Computed values

## HgZn2Se2Te (P3m1), iron-for-zinc substitution (next to 4 Se), 1 out of 8
SOGGA results
remark: doubtful: the moment doesn't fit the electron count, so bands are partly filled on this k-mesh
total spin moment m_s of the cell: 4.111 μB
highest spin moment of any atom: 3.242 μB

## Sr4NiO6 (R-3c), neutral vacancy on the strontium sublattice (6-fold site), supercell size: 44 atoms
PBEsol+U results
total spin moment m_s of the cell: 2 μB
highest spin moment of any atom: 0.255 μB

## Ag4TeO4S (P213), iron-for-silver substitution (6-fold site), 1 out of 16
PBEsol results
remark: doubtful: the moment doesn't fit the electron count, so bands are partly filled on this k-mesh
total spin moment m_s of the cell: 3.25 μB
highest spin moment of any atom: 2.905 μB

## GaAlBAs3 (Cm), neutral boron self-interstitial, supercell size: 36 atoms
r2SCAN results
remark: doubtful
total spin moment m_s of the cell: 0.444 μB
highest spin moment of any atom: 0.029 μB

## ordered W0.75Mo0.25Se0.75Te1.25 (P3m1), niobium-for-tungsten substitution (next to 6 Se), 1 out of 9
r2SCAN results
remark: doubtful
total spin moment m_s of the cell: 0.132 μB
highest spin moment of any atom: 0.035 μB

## BaMnS2O8 (P321), neutral Li interstitial, 36-atom cell
r2SCAN+rVV10 results
total spin moment m_s of the cell: 14.07 μB
highest spin moment of any atom: 4.189 μB

## Cs2ScAgF6 (Fm-3m), neutral antisite silver on the scandium sublattice, supercell size: 40 atoms
PBEsol results
total spin moment m_s of the cell: 1.995 μB
highest spin moment of any atom: 0.440 μB

## KNb3O8 (P21/m), Zr substituting for Nb (4-fold site), 1 in 12
r2SCAN+D3(BJ) results
total spin moment m_s of the cell: 1 μB
highest spin moment of any atom: 0.184 μB

## 2H β-CuCNS, tungsten-for-copper substitution, 1 out of 8
r2SCAN results
total spin moment m_s of the cell: 0.999 μB
highest spin moment of any atom: 0.359 μB

## HgWO4 (C2/c), nitrogen-for-oxygen substitution (4-fold site), 1 out of 16
r2SCAN results
total spin moment m_s of the cell: 1 μB
highest spin moment of any atom: 0.700 μB

## tetragonal SnTiO3, antimony-for-tin substitution, 1 out of 8
optB86b-vdW results
remark: doubtful
total spin moment m_s of the cell: 0.109 μB
highest spin moment of any atom: 0.016 μB

## Li3RuO4 (P2/c), chlorine-for-oxygen substitution (next to 5 Li and 1 Ru), 1 out of 16
r2SCAN results
total spin moment m_s of the cell: 1 μB
highest spin moment of any atom: 1.658 μB

## K3BP2 (C2/c), neutral vacancy on the phosphorus sublattice, supercell size: 24 atoms
PBEsol results
total spin moment m_s of the cell: 1 μB
highest spin moment of any atom: 0.109 μB

## Ba2Ca2PBiO (I4mm), neutral vacancy on the phosphorus sublattice, supercell size: 35 atoms
AM05 results
remark: doubtful
total spin moment m_s of the cell: 0.000 μB
highest spin moment of any atom: 0.000 μB

## Cs5Nb2S4Cl9 (Immm), tungsten-for-niobium substitution, 1 out of 4
PBEsol results
total spin moment m_s of the cell: 1 μB
highest spin moment of any atom: 0.112 μB

## Cs2NaBiCl6 (Fm-3m), neutral bismuth self-interstitial, supercell size: 30 atoms
LDA results
remark: doubtful
total spin moment m_s of the cell: 0.329 μB
highest spin moment of any atom: 0.128 μB

## Mg2Fe3P (R-3m), neutral P vacancy, 24-atom cell
HSEsol results
remark: not the ground state
total spin moment m_s of the cell: 31.48 μB
highest spin moment of any atom: 3.073 μB

## NbNi2Zn3 (P4/mmm), manganese-for-nickel substitution, 1 out of 8
r2SCAN results
remark: doubtful
total spin moment m_s of the cell: 4.032 μB

## ordered In0.5Ga0.5AlO3 (R-3), cadmium-for-indium substitution, 1 out of 4
LDA results
total spin moment m_s of the cell: 0.999 μB
highest spin moment of any atom: 0.106 μB

## BaNiO2 (Cmcm), indium-for-nickel substitution, 1 out of 8
PBEsol results
total spin moment m_s of the cell: 1.001 μB
highest spin moment of any atom: 0.363 μB

## Al3P2As (P-4m2), lead-for-aluminum substitution (site 4 of 4), 1 out of 24
r2SCAN results
remark: doubtful
total spin moment m_s of the cell: 0.110 μB
highest spin moment of any atom: 0.014 μB

## CuTa2O6 (Imm2), Au substituting for Cu, 1 in 4
PBEsol results
total spin moment m_s of the cell: 2 μB
highest spin moment of any atom: 0.521 μB

## K2As3 (Fmmm), neutral vacancy on the arsenic sublattice (site 1 of 2), supercell size: 30 atoms
r2SCAN results
total spin moment m_s of the cell: 1 μB
highest spin moment of any atom: 0.156 μB

## Sr3Sn2O7 (Cmcm), C substituting for O (site 1 of 4), 1 in 14
BLYP results
total spin moment m_s of the cell: 2 μB
highest spin moment of any atom: 0.806 μB